First-principles data

compound; space group; method; result; measured
chalcopyrite ZnSiAs2; I-42d; r²SCANh; "computed Eg (direct) 1.87 eV; ρ_calc 4.73 g/cm3; decomposition energy (negative if stable) -108 meV/atom"; smallest direct gap = 2.12 eV (300 K, reflectance spectra), density = 4.7 g/cm³ (chalcopyrite)
hafnium nitride iodide; R3̄m, #166; HSE06; computed Eg (direct) 2.95 eV; -
Lu₃Au₃Sb₄; I4̄3d, #220; HSE06; computed Eg (direct) 1.20 eV; -
LiV₂O₄; Imma, #74; r²SCAN+U; computed Eg (direct) 0.63 eV; -
BiB₂O₃F₃; P1, #1; HSE06; "computed Eg (direct) 5.84 eV; ρ_calc 4.98 g/cm3; decomposition energy (negative if stable) 46 meV/atom"; -
LiScHfO4; I-4m2; HSE06; "computed Eg (direct) 6.12 eV; ρ_calc 5.83 g/cm3; decomposition energy (negative if stable) 29 meV/atom"; -
K₂CuAuCl₆; P2₁/c, #14; HSEsol; "computed Eg (direct) 1.35 eV; computed Eg (with SOC) 1.32 eV; ρ_calc 3.49 g/cm3; decomposition energy (negative if stable) 25 meV/atom"; -
KB2PO6; Ama2; HSE06; computed Eg (direct) 8.49 eV; -
Cs₂PdI₃Cl; Amm2, #38; HSE06; computed Eg (direct) 2.23 eV; -
Ba2MgCoO6; Fm-3m; HSE06; computed Eg (direct) 0.30 eV; -
SrAs; P6̄2m, #189; HSEsol; "computed Eg (direct) 1.51 eV; ρ_calc 4.50 g/cm3; decomposition energy (negative if stable) -31 meV/atom"; -
Pd₂BrCl₃; P1̄, #2; HSE06; computed Eg (direct) 2.14 eV; -
NaYCl₄; P1̄, #2; HSE06; computed Eg (direct) 5.88 eV; -
tetralithium orthosilicate; I4₁/amd, #141; HSE06; "computed Eg (direct) 6.62 eV; ρ_calc 2.31 g/cm3; decomposition energy (negative if stable) 113 meV/atom"; Li4SiO4 (P21/m): density = 2.33 g/cm³
CsInBr₃; P3̄m1, #164; HSE06; computed Eg (direct) 3.48 eV; -
RbBiS2; R-3m; LDA; computed Eg (direct) 1.62 eV; -